w-ZnO with 8.33% Sc and 4.17% compensating vacancies on the cation sublattice, stress-free, one quasi-random Zn42Sc4O48 cell | HSE06 (remark: not checked against measurements) | static permittivity perpendicular to c (at fixed strain): 8.10 | static permittivity along c (at fixed strain): 12.71
(Mg, Ti)-codoped w-GaN with Mg on 16.7% and Ti on 16.7% of cation sites, (0001) film at +2% biaxial strain, one quasi-random Ga32Mg8Ti8N48 cell | r2SCAN (remark: not checked against measurements) | static permittivity perpendicular to c (at fixed strain): 11.46 | static permittivity along c (at fixed strain): 13.32
anion-substituted WZ GaN ([As] = 4.17% of anions), stress-free, Ga48N46As2 cell | HSE06 (remark: not checked against measurements) | static permittivity perpendicular to c (at fixed strain): 9.69 | static permittivity along c (at fixed strain): 11.04
(Na, B)-codoped w-ZnO with Na on 16.7% and B on 16.7% of cation sites, stress-free, one quasi-random Zn32Na8B8O48 cell | r2SCAN+rVV10 (remark: not checked against measurements) | static permittivity perpendicular to c (at fixed strain): 9.64 | static permittivity along c (at fixed strain): 9.93
Be-doped wurtzite ZnO with Be on 8.33% of cation sites, (0001) film at +3% biaxial strain, one quasi-random Zn44Be4O48 cell | r2SCAN (remark: not checked against measurements) | static permittivity perpendicular to c (at fixed strain): 9.54 | static permittivity along c (at fixed strain): 10.41